DFT results

F-loss channel forming SeF3⁻ in DEA to gaseous SeF4
functional: ωB97M-V//ωB97X-D3(BJ)
remark: not checked against measurements
thermochemical threshold at 0 K: 0.67 eV

the reaction CHNH2* → NH2* + CH* on Al-terminated θ-CuAl2(001)
functional: harmonic transition-state theory on rev-vdW-DF2
remark: this method missed its lab check on barriers
base-10 logarithm of the forward reaction rate constant in s⁻¹ at 200 °C: 3.6
base-10 logarithm of the forward reaction rate constant in s⁻¹ at 300 °C: 5.4
base-10 logarithm of the forward reaction rate constant in s⁻¹ at 400 °C: 6.7
log10 of the reverse reaction rate per site in s⁻¹ at unit coverages and 300 °C: -2.9

SiHF3* on the Si-terminated hexagonal MoSi2(10-11) surface
functional: optB88-vdW//rev-vdW-DF2
remark: the same calculation in rev-vdW-DF2 missed its lab check on binding energies
harmonic-oscillator adsorption free energy at 10 Pa, 200 °C: 0.79 eV
harmonic-oscillator adsorption free energy at 10 Pa, 300 °C: 1.00 eV
harmonic-oscillator adsorption free energy at 10 Pa, 400 °C: 1.21 eV

amorphous HfO2 film surface with an areal OH density of 6.7/nm², methoxo(methyl)bis(methylcyclopentadienyl)hafnium adsorbed on a full inhibitor layer of butylphosphonic acid (bound by BuPO3H2 + OH* → PC4H10O3* + H2O; 3.3 per nm²), less one molecule per cell,, 1.19 nm² slab cell, gas phase at 10 Pa
functional: transition-state theory on rev-vdW-DF2//r²SCAN+rVV10
remark: not checked against measurements; one patch of a glass that a learned potential made; with estimated vibrations
log10 of the equilibrium fractional coverage by the intact molecule at 250 °C, ignoring reactions: -4.7

GaN (space group P6_3mc), I3 (T2) fault on the (0001) plane
functional: DFT-r2SCAN
expansion normal to the fault plane: 0.011 Å
−eΔφ across the fault, going toward the cation face (φ = electrostatic potential): -0.185 eV

RhSi (space group Pnma), N interstitial migration, ∥ [010] (fastest axis), P_N2 = 1 bar, hypothetical dilute solid solution with no compound formed
functional: PBEsol + harmonic transition-state theory on rescaled r²SCAN geometries and vibrations
remark: not checked against measurements
log₁₀ of the permeability Φ (atoms m⁻¹ s⁻¹) at 100 °C: -21.0
log₁₀ of the permeability Φ (atoms m⁻¹ s⁻¹) at 400 °C: -3.8
log₁₀ of the permeability Φ (atoms m⁻¹ s⁻¹) at 800 °C: 4.2

alpha-Al2O3 (space group R-3c), point defect Os_Al, total magnetic moment 1 μB for q = -2 and 0 μB for q = -3
functional: DD-r²SCAN
remark: one charge is never the lowest (negative U)
total mass-weighted distortion ΔQ (-2/-3): 7.04 amu^½ Å
largest single-atom relaxation between charge states -2 and -3: 0.78 Å

surface reaction RuO3(OH)_ads → RuO3_ads + OH_ads over Ru(10-15)
functional: optB88-vdW//rev-vdW-DF2
remark: the same calculation in rev-vdW-DF2 missed its lab check
intrinsic activation energy of the surface step, from the adsorbed reactant: 0.28 eV